{"formula": "am-InGaZnO4", "case": "O atom (bonded to 2 Ga and 1 Zn; 3.85 Å from the defect) at an O vacancy holding one H (charge -1; as H on metal; the missing O was bonded to 1 In, 1 Ga and 1 Zn; nearest metals Zn at 2.0 Å, In at 2.1 Å, Ga at 2.2 Å, Ga at 2.6 Å and Ga at 2.9 Å)", "xc": "DFT (r2SCAN)", "remark": "not checked against measurements; a learned potential made the glass; it may ionize in a larger cell; metals trap two of the electrons, and in HSE06 such forms are almost never as stable as charge +1; without the cell's charged background, about 0.2 eV higher per unit of positive charge; with the core hole its sign may differ", "initial-state O 1s core-level binding energy shift relative to the O average in the defect-free film [eV]": -0.18, "O 1s BE shift (initial state only, same atom, defective minus pristine) [eV]": -0.07}
{"formula": "gaseous MoCp", "case": "name: (cyclopentadienyl)molybdenum", "xc": "r2SCAN-D4//ωB97X-D3(BJ)", "remark": "not checked against measurements", "vertical electron affinity EA_v [eV]": 0.91, "adiabatic electron affinity EA_ad [eV]": 1.06, "vertical electron detachment energy of the anion [eV]": 1.21}
{"formula": "breakdown of Ru(PF3)5 already adsorbed on ruthenium (0001) into Ru(PF3)4* and PF3*", "xc": "r2SCAN+rVV10//rev-vdW-DF2", "remark": "this method puts whole depositions too far uphill", "ΔE of reaction with adsorbates at infinite separation [eV]": -3.44}
{"formula": "the reaction Al(CH3CH(CH2)CH3)(dmap)* → Al(dmap)* + CH3CH(CH2)CH3* on Al/Ni-terminated NiAl(110)", "case": "dmap: 1-dimethylamino-2-propoxide", "xc": "harmonic transition-state theory on rev-vdW-DF2", "remark": "this method missed its lab check on barriers", "log10 of the forward rate constant in s⁻¹ at 200 °C": 1.3, "log10 of the forward rate constant in s⁻¹ at 300 °C": 3.3, "log10 of the forward rate constant in s⁻¹ at 400 °C": 4.7, "log10 of the backward rate constant in site⁻¹ s⁻¹ at 300 °C and unit coverages": 9.6}
{"formula": "O vacancy near the interface of SiO2 on Si(001) under 1.5% biaxial tension", "case": "at a depth of 2.7 Å in amorphous SiO2 from interface 1, 2-fold coordinated by Si", "xc": "hybrid DFT (HSE06)", "remark": "one site in one model; this method missed its lab check", "isotropic 29Si hyperfine splitting constant of the atom bearing the most spin density, in the +1 charge state [MHz]": -774.8}
{"formula": "subsurface H_i beneath Co/Si-terminated CoSi2(110)", "case": "H in its lowest-energy position at 2.15–4.3 Å depth, 1.2 atoms nm⁻²", "xc": "rev-vdW-DF2", "max. host atom displacement [angstrom]": 0.21, "lattice distortion energy of the host [eV]": 0.21}
{"formula": "amorphous Ga-Zn oxide (Ga:Zn = 1:5)", "case": "Zn atom (neighbours O at 2.01, 2.06 and 2.11 Å; nearest metal Zn at 2.92 Å; 2.1 Å from the defect) with the most spin in its sphere at an O vacancy (charge +1; the missing O was bonded to 4 Zn; nearest metals Zn at 1.8 Å, Zn at 2.1 Å, Zn at 2.3 Å, Zn at 2.5 Å and Zn at 3.4 Å)", "xc": "HSE06 on r2SCAN geometries", "remark": "a learned potential made the glass; this form is never the stable one in HSE06", "N_s↑ − N_s↓ in the atom's PAW sphere [electrons]": 0.072, "atomic p spin population (PAW sphere) [electrons]": 0.041, "local d spin magnetization in the PAW sphere [electrons]": 0.007}
{"formula": "a-HfO2 with an OH site density of 6.7 sites/nm²", "case": "reaction [C2H3O2]* + Ru(tmm)(CO)3 → [C2H3O2]Ru(tmm)(CO)2* + CO (Ru(tmm)(CO)3 = tricarbonyl(trimethylenemethane)ruthenium) at a full inhibitor layer of acetic acid (bound by AcOH + OH* → C2H3O2* + H2O; 6.7 per nm²), in-plane cell area 1.19 nm², pressure of the gas 10 Pa", "xc": "transition-state theory on ωB97M-V//r2SCAN+rVV10", "remark": "not checked against measurements; one patch of a glass that a learned potential made; with estimated vibrations", "−k_B d ln k_des/d(1/T) of the gaseous product at 250 °C [eV]": 0.23, "log10 of the rate coefficient for desorption of the gaseous product in s⁻¹ at 250 °C": 11.6}
{"formula": "amorphous In-Ga oxide (In:Ga = 1:2)", "case": "H atom (neighbours Ga at 1.55 Å (which has 4 O); nearest O at 2.35 and 2.65 Å) at interstitial H (charge -1; as H on metal; nearest metals Ga at 1.5 Å, Ga at 2.2 Å, Ga at 2.8 Å, Ga at 3.1 Å and Ga at 3.7 Å)", "xc": "LAK on r2SCAN geometries", "remark": "such values missed their lab check, which had only other elements; a learned potential made the glass; usually not the lowest form at this charge; includes a lasting rearrangement of the glass", "C_Q(²H) [MHz]": 0.092, "asymmetry parameter η of the electric field gradient tensor": 0.05}
{"formula": "the gas-phase dissociative electron attachment e⁻ + CF3OCF=CF2 → CF3OCFCF⁻ + F", "case": "parent molecule: perfluoro(methyl vinyl ether)", "xc": "r2SCAN-D4//ωB97X-D3(BJ)", "remark": "not checked against measurements", "thermochemical threshold E_th(0 K) [eV]": 2.93}
{"formula": "GaN (wurtzite), Zn content 12.5% and Mo content 4.17% of cation sites", "case": "fully relaxed, one Ga40Zn6Mo2N48 SQS, uniform switching through the layered hexagonal (P6_3/mmc) structure", "xc": "DFT (r2SCAN)", "remark": "the same calculation in r2SCAN+rVV10 missed its lab check; real films switch at far lower fields", "homogeneous-switching coercive field from the path's steepest slope, forward [MV/cm]": 29.8, "intrinsic switching field from the maximum slope of the energy path, backward [MV/cm]": 30.4}
{"formula": "monoclinic As2Se3", "sg": "#14", "case": "substitutional hydrogen impurity at the selenium site, site 4e (2 × As, mean bond length 2.41 Å)", "xc": "DD-RSH-CAM", "minimum H–As interatomic distance in charge state +1 [angstrom]": 1.52, "displacement of H from the lattice site in charge state +1 [angstrom]": 0.86, "minimum H–As interatomic distance in charge state 0 [angstrom]": 1.53, "displacement of H from the lattice site in charge state 0 [angstrom]": 0.92, "minimum H–As interatomic distance in charge state -1 [angstrom]": 1.53, "displacement of H from the lattice site in charge state -1 [angstrom]": 1.22}